{"compound": "H-terminated Si(100)-(2×1), one H per dimer atom, after substituting I for 5.1 H per nm²", "system": "removal of one surface atom as SiI2(g), in-plane supercell area: 1.18 nm2", "method": "r²SCAN+rVV10", "remark": "not checked against measurements; an upper bound", "minimum removal energy over the sites sampled, any ligands coming from the surface [eV]": 5.82}
{"compound": "rearranged form of bare C54-TiSi2(001), after adsorbing 11.5 Cl per nm²", "system": "removal of one surface atom as TiCl4(g), in-plane supercell area: 1.57 nm2", "method": "rev-vdW-DF2//r²SCAN+rVV10", "remark": "not checked against measurements; a rebuilt layer, which a real surface needn't reach; an upper bound", "minimum removal energy over the sites sampled, any ligands coming from the surface [eV]": 0.48}
{"compound": "O-exchanged, initially bare TiN(100) (5.6 N nm⁻² replaced)", "system": "removal of one surface atom as NO(g), in-plane supercell area: 0.71 nm2", "method": "r²SCAN+rVV10", "remark": "not checked against measurements; an upper bound; r2SCAN+rVV10's magnetism here may be an artefact", "minimum removal energy over the sites sampled, any ligands coming from the surface [eV]": 11.03}
{"compound": "hydroxylated monoclinic ZrO2(-111), with 4.5 bridging OH per nm², after adsorbing 6.0 HCl per nm²", "system": "removal of one surface atom as H2O(g), 1.33 nm² cell", "method": "RPBE//r²SCAN+rVV10", "remark": "not checked against measurements; a rebuilt layer, which a real surface needn't reach; an upper bound", "minimum removal energy over the sites sampled, any ligands coming from the surface [eV]": 0.39}
{"compound": "Si0.5Ge0.5(100)-(2×1), with one H on each dimer atom, after replacing 6.5 H per nm² by F", "system": "removal of one surface atom as SiF3(g), 1.23 nm² cell", "method": "RPBE//r²SCAN+rVV10", "remark": "not checked against measurements; a rebuilt layer, which a real surface needn't reach; an upper bound; one random arrangement of the alloy", "minimum removal energy over the sites sampled, any ligands coming from the surface [eV]": 2.26}
{"compound": "HF-treated ZnO(10-10) (wurtzite, bare before treatment, 4.5 molecules adsorbed per nm²)", "system": "removal of one surface atom as ZnF2(g), in-plane supercell area: 1.34 nm2", "method": "RPBE//r²SCAN+rVV10", "remark": "not checked against measurements; a rebuilt layer, which a real surface needn't reach; an upper bound", "minimum removal energy over the sites sampled, any ligands coming from the surface [eV]": 2.81}
{"compound": "Cu(111) surface carrying 4.6 adsorbed bromine atoms per nm², with no termination before adsorption", "system": "removal of one surface atom as CuBr(g), in-plane supercell area: 0.66 nm2", "method": "rev-vdW-DF2//r²SCAN+rVV10", "remark": "not checked against measurements; an upper bound", "minimum removal energy over the sites sampled, any ligands coming from the surface [eV]": 4.05}
{"compound": "Al(100) surface carrying 6.3 adsorbed oxygen atoms per nm², with no termination before adsorption", "system": "removal of one surface atom as Al(g), in-plane supercell area: 1.27 nm2", "method": "r²SCAN+rVV10", "remark": "not checked against measurements; a rebuilt layer, which a real surface needn't reach; an upper bound", "minimum removal energy over the sites sampled, any ligands coming from the surface [eV]": 4.24}